Calculated properties

We ran HSE06 on r2SCAN geometries on the 108 O atoms in a-InGaO (In:Ga = 3:1) (quenched sample no. 2, free of defects) (remark: such values missed their lab check; a learned potential made the glass) and found that its average magnitude of the ¹⁷O quadrupole coupling constant C_Q over all O atoms is 3.85 MHz, its mean absolute ¹⁷O quadrupolar coupling constant C_Q over the 53 sites coordinated by 3 metal atoms is 4.99 MHz and its mean absolute ¹⁷O quadrupolar coupling constant C_Q over the 55 sites coordinated by 4 metal atoms is 2.75 MHz. When the 96 O atoms in a-InGaZnO4 (cooling rate 270 K/ps) (quenched sample no. 1, free of defects) is calculated with r2SCAN with semicore states (remark: such values missed their lab check; a learned potential made the glass), the average magnitude of the ¹⁷O quadrupole coupling constant C_Q over all O atoms is 3.76 MHz, the mean absolute ¹⁷O quadrupolar coupling constant C_Q over the 53 sites coordinated by 3 metal atoms is 4.86 MHz and the mean absolute ¹⁷O quadrupolar coupling constant C_Q over the 43 sites coordinated by 4 metal atoms is 2.42 MHz. When amorphous indium gallium zinc oxide with an atomic ratio of In:Ga:Zn = 2:2:1 (pristine) is calculated with HSE06 on r2SCAN geometries (remark: such values missed their lab check; a learned potential made the glass), the ¹⁷O C_Q magnitude averaged over sites and over 8 quenched models is 4.13 MHz, the mean ¹⁷O QCC magnitude (C_Q, lowest of 8 quenched configurations) is 3.85 MHz, the mean absolute ¹⁷O quadrupolar coupling constant C_Q (maximum of 8 quenched samples) is 4.30 MHz, the scatter (1σ) of the mean size of the quadrupole coupling C_Q of ¹⁷O (over 8 quenched samples) is 0.16 MHz, the mean size of the quadrupole coupling C_Q of ⁶⁷Zn (mean over 8 quenched samples) is 20.9 MHz and the mean size of the quadrupole coupling C_Q of ⁶⁷Zn (lowest of 8 quenched samples) is 17.6 MHz. We ran HSE06 on r2SCAN geometries on the 108 O atoms in am-In2O3 (quenched sample no. 3, free of defects) (remark: such values missed their lab check; a learned potential made the glass) and found that its average magnitude of the ¹⁷O quadrupole coupling constant C_Q over all O atoms is 3.28 MHz, its mean absolute ¹⁷O quadrupolar coupling constant C_Q over the 40 sites coordinated by 3 metal atoms is 4.59 MHz and its mean absolute ¹⁷O quadrupolar coupling constant C_Q over the 67 sites coordinated by 4 metal atoms is 2.50 MHz. When amorphous indium gallium zinc oxide with an atomic ratio of In:Ga:Zn = 3:1:1 (pristine) is calculated with DFT (r2SCAN) (remark: such values missed their lab check; a learned potential made the glass), the ¹⁷O C_Q magnitude averaged over sites and over 4 quenched models is 3.27 MHz, the mean ¹⁷O QCC magnitude (C_Q, lowest of 4 quenched configurations) is 3.06 MHz, the mean absolute ¹⁷O quadrupolar coupling constant C_Q (maximum of 4 quenched samples) is 3.48 MHz, the scatter (1σ) of the mean size of the quadrupole coupling C_Q of ¹⁷O (over 4 quenched samples) is 0.18 MHz, the mean size of the quadrupole coupling C_Q of ⁶⁷Zn (mean over 4 quenched samples) is 21.8 MHz and the mean size of the quadrupole coupling C_Q of ⁶⁷Zn (lowest of 4 quenched samples) is 19.4 MHz. We ran DFT (r2SCAN) on the 99 O atoms in amorphous indium gallium zinc oxide with an atomic ratio of In:Ga:Zn = 1:2:1 (quenched sample no. 1, free of defects) (remark: such values missed their lab check; a learned potential made the glass) and found that its average magnitude of the ¹⁷O quadrupole coupling constant C_Q over all O atoms is 3.98 MHz, its mean absolute ¹⁷O quadrupolar coupling constant C_Q over the 57 sites coordinated by 3 metal atoms is 4.99 MHz and its mean absolute ¹⁷O quadrupolar coupling constant C_Q over the 42 sites coordinated by 4 metal atoms is 2.62 MHz. When the 91 O atoms in amorphous indium gallium zinc oxide with an atomic ratio of In:Ga:Zn = 2:1:2 (quenched sample no. 2, free of defects) is calculated with HSE06 on r2SCAN geometries (remark: such values missed their lab check; a learned potential made the glass), the average magnitude of the ¹⁷O quadrupole coupling constant C_Q over all O atoms is 3.18 MHz, the mean absolute ¹⁷O quadrupolar coupling constant C_Q over the 29 sites coordinated by 3 metal atoms is 4.79 MHz and the mean absolute ¹⁷O quadrupolar coupling constant C_Q over the 61 sites coordinated by 4 metal atoms is 2.44 MHz. When the 102 O atoms in a-InZnO (In:Zn = 5:1) (quenched sample no. 1, free of defects) is calculated with HSE06 on r2SCAN geometries (remark: such values missed their lab check; a learned potential made the glass), the average magnitude of the ¹⁷O quadrupole coupling constant C_Q over all O atoms is 3.19 MHz, the mean absolute ¹⁷O quadrupolar coupling constant C_Q over the 26 sites coordinated by 3 metal atoms is 5.12 MHz, the mean absolute ¹⁷O quadrupolar coupling constant C_Q over the 71 sites coordinated by 4 metal atoms is 2.59 MHz and the mean absolute ¹⁷O quadrupolar coupling constant C_Q over the 5 sites coordinated by 5 metal atoms is 1.65 MHz. When the 84 O atoms in a-GaZnO (Ga:Zn = 1:2) (quenched sample no. 1, free of defects) is calculated with DFT (r2SCAN) (remark: such values missed their lab check; a learned potential made the glass), the average magnitude of the ¹⁷O quadrupole coupling constant C_Q over all O atoms is 3.60 MHz, the mean absolute ¹⁷O quadrupolar coupling constant C_Q over the 40 sites coordinated by 3 metal atoms is 4.60 MHz and the mean absolute ¹⁷O quadrupolar coupling constant C_Q over the 44 sites coordinated by 4 metal atoms is 2.69 MHz. When amorphous indium gallium zinc oxide with an atomic ratio of In:Ga:Zn = 10:1:1 (pristine) is calculated with r2SCAN with semicore states (remark: such values missed their lab check; a learned potential made the glass), the ¹⁷O C_Q magnitude averaged over sites and over 4 quenched models is 3.04 MHz, the mean ¹⁷O QCC magnitude (C_Q, lowest of 4 quenched configurations) is 2.94 MHz, the mean absolute ¹⁷O quadrupolar coupling constant C_Q (maximum of 4 quenched samples) is 3.15 MHz, the scatter (1σ) of the mean size of the quadrupole coupling C_Q of ¹⁷O (over 4 quenched samples) is 0.09 MHz, the mean size of the quadrupole coupling C_Q of ⁶⁷Zn (mean over 4 quenched samples) is 21.8 MHz and the mean size of the quadrupole coupling C_Q of ⁶⁷Zn (lowest of 4 quenched samples) is 15.8 MHz. We ran DFT (r2SCAN) on the 84 O atoms in amorphous indium gallium zinc oxide with an atomic ratio of In:Ga:Zn = 1:3:6 (quenched sample no. 4, free of defects) (remark: such values missed their lab check; a learned potential made the glass) and found that its average magnitude of the ¹⁷O quadrupole coupling constant C_Q over all O atoms is 3.49 MHz, its mean absolute ¹⁷O quadrupolar coupling constant C_Q over the 32 sites coordinated by 3 metal atoms is 4.86 MHz and its mean absolute ¹⁷O quadrupolar coupling constant C_Q over the 52 sites coordinated by 4 metal atoms is 2.65 MHz.